Calculations on Rh2Ga9 (space group I4/m) with r2SCAN meta-GGA yield a shear modulus of 15 GPa and a Young's modulus of 43 GPa.
Calculations on K3Bi2InS6 (space group P-3m1) with r2SCAN+rVV10 yield a shear modulus of 26 GPa and a Young's modulus of 65 GPa.
Calculations on SnSbTe (space group P3m1) with r2SCAN+rVV10 yield a shear modulus of 24 GPa and a Young's modulus of 59 GPa.
With r2SCAN meta-GGA, we obtain for MgAl2SiP4 (space group Cm) a shear modulus of 44 GPa and a Young's modulus of 112 GPa.
Calculations on KTeO3 (space group Fm-3m) with r2SCAN meta-GGA yield a shear modulus of 88 GPa and a Young's modulus of 220 GPa.
Calculations on KAuH3 (space group I4/mmm) with r2SCAN+rVV10 yield a shear modulus of 15 GPa and a Young's modulus of 37 GPa.
With r2SCAN+U, we obtain for Cu2ZnTi2Ta2O12 (space group Pnnn) a shear modulus of 114 GPa and a Young's modulus of 294 GPa.
Calculations on MgHfV2N4 (space group P-3m1) with r2SCAN meta-GGA yield a shear modulus of 169 GPa and a Young's modulus of 414 GPa.
With r2SCAN+U, we obtain for MnTaNbO6 (space group P21212) a shear modulus of 67 GPa and a Young's modulus of 176 GPa.
Calculations on K3Lu(AsO4)2 (space group P-3m1) with r2SCAN+rVV10 yield a shear modulus of 34 GPa and a Young's modulus of 86 GPa.
Calculations on AgCd2GaPo4 (space group Pmn21) with r2SCAN meta-GGA yield a shear modulus of 12 GPa and a Young's modulus of 31 GPa.
With r2SCAN meta-GGA, we obtain for MgZrO3 (space group R3c) a shear modulus of 89 GPa and a Young's modulus of 226 GPa.
With r2SCAN meta-GGA, we obtain for Mn3Sb (space group Cmcm) a shear modulus of 34 GPa and a Young's modulus of 88 GPa.
Calculations on CrHfAsO6 (space group P-31c) with r2SCAN+U yield a shear modulus of 131 GPa and a Young's modulus of 331 GPa.
Calculations on BaPd3Sb5 (space group P6/mmm) with r2SCAN meta-GGA yield a shear modulus of 7 GPa and a Young's modulus of 20 GPa.
With r2SCAN meta-GGA, we obtain for CsCl-type IrAl a shear modulus of 131 GPa and a Young's modulus of 335 GPa.
Calculations on MgZnNbO2F3 (space group Pmn21) with r2SCAN meta-GGA yield a shear modulus of 68 GPa and a Young's modulus of 173 GPa.
With r2SCAN meta-GGA, we obtain for Fe3Sn (space group Pm-3m) a shear modulus of 67 GPa and a Young's modulus of 174 GPa.
With r2SCAN meta-GGA, we obtain for Pd2Be3Si (space group P63/mmc) a shear modulus of 72 GPa and a Young's modulus of 190 GPa.
With r2SCAN meta-GGA, we obtain for PbZnF6 (space group R-3) a shear modulus of 24 GPa and a Young's modulus of 54 GPa.
With r2SCAN+U, we obtain for NiGeO3 (space group C2/c) a shear modulus of 70 GPa and a Young's modulus of 181 GPa.
Calculations on orthorhombic lanthanum gallium oxide (space group Pnma) with r2SCAN meta-GGA yield a shear modulus of 89 GPa and a Young's modulus of 229 GPa.
Calculations on Mg4MnTe4S (space group I-4) with r2SCAN+rVV10 yield a shear modulus of 14 GPa and a Young's modulus of 38 GPa.
Calculations on NaNbO3 (space group R3c) with DFT (PBEsol) yield a shear modulus of 52 GPa and a Young's modulus of 136 GPa.
Calculations on HgCd2BeTe4 (space group P-4m2) with r2SCAN+rVV10 yield a shear modulus of 17 GPa and a Young's modulus of 45 GPa.
Calculations on SrLaTiMoO6 (space group Pc) with r2SCAN+U yield a shear modulus of 83 GPa and a Young's modulus of 215 GPa.
Calculations on Mg3ZnGe4As8 (space group P-4) with r2SCAN+rVV10 yield a shear modulus of 32 GPa and a Young's modulus of 81 GPa.
With r2SCAN meta-GGA, we obtain for Cu3AuBe4 (space group R3) a shear modulus of 33 GPa and a Young's modulus of 94 GPa.
With r2SCAN meta-GGA, we obtain for CrSi2-type tantalum digermanide a shear modulus of 116 GPa and a Young's modulus of 282 GPa.
With r2SCAN+U, we obtain for NiPd3O4 (space group Pmna) a shear modulus of 42 GPa and a Young's modulus of 118 GPa.
With r2SCAN meta-GGA, we obtain for Li8Ta3W2Sb5O30 (space group P1) a shear modulus of 108 GPa and a Young's modulus of 257 GPa.
Calculations on Ag2SiTe3 (space group Cmc21) with r2SCAN+rVV10 yield a shear modulus of 14 GPa and a Young's modulus of 39 GPa.